Simulation summary

DD-RSH-CAM run on α-tellurium dioxide, Pᵢ center (remark: this charge state isn't settled) finished: P–O nearest-neighbour bond length for charge +5 = 1.51 angstrom, P–O nearest-neighbour bond length for charge +3 = 1.48 angstrom, P–O nearest-neighbour bond length for charge +1 = 1.52 angstrom, P–O nearest-neighbour bond length for charge -1 = 1.53 angstrom
r2SCAN-D4//ωB97X-D3(BJ) run on gaseous MoCl4(OtBu), name: (tert-butoxo)tetrachloromolybdenum (remark: not checked against measurements) finished: first vertical ionization energy = 8.19 eV, AIE (cation rearranges) = 7.84 eV, vertical electron affinity = 2.08 eV, adiabatic electron affinity (AEA) = 3.18 eV, anion VDE = 3.42 eV